compound  symmetry  system  functional  remark  result
monoclinic ZrO2  No. 14  substitutional Ca impurity at the Zr site, total magnetic moment 0 μB for q = 0 and 1 μB for q = -1  DFT-HSE06  one charge is never the lowest (negative U); the carrier changes its orbital on the way; one vibration describes it poorly; from an extrapolated curve; such barriers missed their lab check, and real ones can be far lower  classical capture barrier from the configuration-coordinate curves (electron capture at charge 0) 0.04 eV; Marcus capture barrier (electron capture at charge 0) 0.01 eV
ZnGaInO4  No. 10  Sn-vacancy pair (Sn_In–Vac_O), cation-ordered cell, In site with 6 O neighbours (mean In–O 2.19 Å), O site with 1 Ga + 3 In neighbours (mean 2.15 Å), total moment 0 μB at q = +3 and 1 μB at q = +2, metastable configuration at q = +2  HISS  one charge is never the lowest (negative U); the pair isn't bound at some charges; one vibration describes it poorly; such barriers missed their lab check, and real ones can be far lower  classical capture barrier from the configuration-coordinate curves (hole capture at charge +2) 1.24 eV
wurtzite GaN  -  substitutional Ge impurity at the N site, M_tot = 3 μ_B at q = +2, M_tot = 2 μ_B at q = +1, metastable state at q = +1  DFT-HSE06  the carrier changes its orbital on the way; from an extrapolated curve; such barriers missed their lab check, and real ones can be far lower  classical capture barrier from the configuration-coordinate curves (electron capture at charge +2) 1.21 eV
monoclinic HfO2  No. 14  substitutional N impurity at the O site, O site with Hf coordination number 3 and average bond distance 2.08 Å, supercell moment 0 μB for charge +1, 1 μB for charge 0  DFT-HSE06  one charge is never the lowest (negative U); a lower electronic state was found; one vibration describes it poorly; the host also self-traps holes; such barriers missed their lab check, and real ones can be far lower  classical capture barrier from the configuration-coordinate curves (hole capture at charge 0) 0.15 eV
β-Si3N4  -  P-H pair (P_Si–H_i), M_tot = 0 μ_B at q = +2, M_tot = 1 μ_B at q = +1, metastable state at q = +2  DFT-HSE06  a lower electronic state was found; it has rearranged away from the named sites; one charge is never the lowest (negative U); the pair isn't bound at some charges; the carrier changes its orbital on the way; one vibration describes it poorly; from an extrapolated curve; such barriers missed their lab check, and real ones can be far lower  classical capture barrier from the configuration-coordinate curves (electron capture at charge +2) 0.01 eV; Marcus capture barrier (electron capture at charge +2) 0.08 eV; Marcus capture barrier (hole capture at charge +1) 0.01 eV
diamond-cubic Ge  No. 227  vacancy, total magnetic moment 1 μB for q = -3 and 0 μB for q = -4  DFT-r2SCAN  one charge would lose its carrier to a band; the carrier changes its orbital on the way; depends on the cell's size; from an extrapolated curve; such barriers missed their lab check, and real ones can be far lower  classical capture barrier from the configuration-coordinate curves (electron capture at charge -3) 0.34 eV
HfSiO4  I41/amd  vacancy of O, net spin 0 μB at charge -2 and 1 μB at charge -3  HISS  the spin is unsure; a lower electronic state was found; such barriers missed their lab check, and real ones can be far lower  classical capture barrier from the configuration-coordinate curves (electron capture at charge -2) 0.02 eV; Marcus capture barrier (electron capture at charge -2) 0.02 eV
beta-Ga2O3  -  substitutional Li impurity at the Ga site, Ga site in a shell of 4 O, mean radius 1.84 Å, charge states +1 and 0 with net moments of 3 μB and 2 μB respectively, the 0 state being metastable  DFT-HSE06  the spin is unsure; the host also self-traps holes; such barriers missed their lab check, and real ones can be far lower  classical capture barrier from the configuration-coordinate curves (hole capture at charge 0) 0.00 eV; Marcus capture barrier (hole capture at charge 0) 0.00 eV
4H-SiC  -  substitutional Hg impurity at the Si site, at a hexagonal (h) Si lattice site, total spin moment 1 μB in the -1 charge state and 0 μB in the -2 charge state  HISS  such barriers missed their lab check, and real ones can be far lower  classical capture barrier from the configuration-coordinate curves (electron capture at charge -1) 1.37 eV; Marcus capture barrier (electron capture at charge -1) 1.66 eV; Marcus capture barrier (hole capture at charge -2) 1.54 eV
alpha-quartz SiO2  -  Sn-vacancy pair (Sn_Si–Vac_O), total magnetic moment 1 μB for q = +1 and 0 μB for q = 0  HISS  one charge is never the lowest (negative U); one vibration describes it poorly; such barriers missed their lab check, and real ones can be far lower  classical capture barrier from the configuration-coordinate curves (hole capture at charge 0) 0.01 eV; Marcus capture barrier (hole capture at charge 0) 0.00 eV
diamond cubic Si  No. 227  C-vacancy complex (C_Si–Vac_Si), total magnetic moment 1 μB for q = +1 and 0 μB for q = 0  DFT-HSE06  the spin is unsure; may be a broken-symmetry spin state; the carrier changes its orbital on the way; from an extrapolated curve; such barriers missed their lab check, and real ones can be far lower  classical capture barrier from the configuration-coordinate curves (electron capture at charge +1) 0.88 eV
zinc-blende InP  F-43m  Li on In's site, net spin 0 μB at charge 0 and 1 μB at charge -1  DD-r2SCAN  the carrier changes its orbital on the way; one vibration describes it poorly; one charge would lose its carrier to a band; from an extrapolated curve; such barriers missed their lab check, and real ones can be far lower  classical capture barrier from the configuration-coordinate curves (electron capture at charge 0) 0.21 eV; Marcus capture barrier (electron capture at charge 0) 0.00 eV; classical capture barrier from the configuration-coordinate curves (hole capture at charge -1) 0.74 eV; Marcus capture barrier (hole capture at charge -1) 0.44 eV
sinoite (Si2N2O)  -  H in an interstitial position, total magnetic moment 0 μB for q = +1 and 1 μB for q = 0  DFT-HSE06  a lower electronic state was found; one charge is never the lowest (negative U); the carrier changes its orbital on the way; one vibration describes it poorly; from an extrapolated curve; such barriers missed their lab check, and real ones can be far lower  classical capture barrier from the configuration-coordinate curves (electron capture at charge +1) 0.17 eV; Marcus capture barrier (electron capture at charge +1) 0.20 eV; Marcus capture barrier (hole capture at charge 0) 0.01 eV
zinc-blende GaAs  No. 216  Ir in an interstitial position, total magnetic moment 1 μB for q = 0 and 0 μB for q = -1  HISS  the carrier changes its orbital on the way; such barriers missed their lab check, and real ones can be far lower  classical capture barrier from the configuration-coordinate curves (electron capture at charge 0) 0.01 eV; Marcus capture barrier (electron capture at charge 0) 0.02 eV
MgO  No. 225  substitutional P impurity at the O site, total magnetic moment 1 μB for q = +2 and 2 μB for q = +1  DFT-r2SCAN  one charge is never the lowest (negative U); a lower electronic state was found; one vibration describes it poorly; such barriers missed their lab check, and real ones can be far lower  classical capture barrier from the configuration-coordinate curves (electron capture at charge +2) 0.68 eV; classical capture barrier from the configuration-coordinate curves (hole capture at charge +1) 0.10 eV
zincite (ZnO)  -  substitutional Mn impurity at the Zn site, total magnetic moment 3 μB for q = +2 and 4 μB for q = +1  HISS  from an extrapolated curve; such barriers missed their lab check, and real ones can be far lower  classical capture barrier from the configuration-coordinate curves (electron capture at charge +2) 0.56 eV; Marcus capture barrier (electron capture at charge +2) 0.74 eV; Marcus capture barrier (hole capture at charge +1) 0.21 eV
cubic diamond (C)  -  substitutional Os impurity, total magnetic moment 1 μB for q = +1 and 0 μB for q = 0  DD-r2SCAN  from an extrapolated curve; such barriers missed their lab check, and real ones can be far lower  classical capture barrier from the configuration-coordinate curves (hole capture at charge 0) 1.48 eV
w-AlN  -  C in an interstitial position, total magnetic moment 1 μB for q = +1 and 2 μB for q = 0  DFT-r2SCAN  the spin is unsure; from an extrapolated curve; such barriers missed their lab check, and real ones can be far lower  classical capture barrier from the configuration-coordinate curves (hole capture at charge 0) 0.39 eV
zinc-blende SiGe  F-43m  Pd on Si's site, an ordered alloy, net spin 0 μB at charge 0 and 1 μB at charge -1  DFT-HSE06  the same atoms are lower as another defect; the spin is unsure; from an extrapolated curve; such barriers missed their lab check, and real ones can be far lower  classical capture barrier from the configuration-coordinate curves (electron capture at charge 0) 0.17 eV